{"compound": "an interstitial O2 molecule in amorphous In-Ga-Zn oxide (In:Ga:Zn = 3:2:1)", "method": "DFT (r2SCAN)", "remark": "a learned potential made the glass; not checked against measurements, and a related check on crystals missed", "standard deviation over sites beside voids of the effective correlation energy U [eV]": 0.41}
{"compound": "an interstitial O2 molecule in amorphous In-Zn oxide (In:Zn = 2:1)", "method": "HSE06 (relaxed in HSE06)", "remark": "a learned potential made the glass; not checked against measurements, and a related check on crystals missed", "standard deviation over sites beside voids of the effective correlation energy U [eV]": 0.47}
{"compound": "O2 interstitial in amorphous In2O3", "method": "DFT (r2SCAN)", "remark": "a learned potential made the glass; not checked against measurements, and a related check on crystals missed", "standard deviation over sites beside voids of the effective correlation energy U [eV]": 0.58}
{"compound": "interstitial O2 in amorphous InGaZnO_x (In:Ga:Zn = 2:3:1)", "method": "HISS", "remark": "a learned potential made the glass; not checked against measurements, and a related check on crystals missed", "standard deviation over sites beside voids of the effective correlation energy U [eV]": 0.43}